{"formula": "MgTiAu4", "sg": "Cmmm", "xc": "PET-OMAD-S (machine-learned potential)", "energy of formation [eV/atom]": -0.5}
{"formula": "monoclinic In3Cd3P3Se2S", "sg": "Cm, no. 8", "xc": "DD-r2SCANH", "calculated smallest direct gap [eV]": 1.677}
{"formula": "monoclinic MnRuTe4", "sg": "P2/m, no. 10", "xc": "rVV10", "bulk modulus [GPa]": 44}
{"formula": "trigonal In2V3TiC2", "sg": "P3m1, no. 156", "xc": "MS0", "density of states within about 0.2 eV of the Fermi level [states/eV per atom]": 0.570}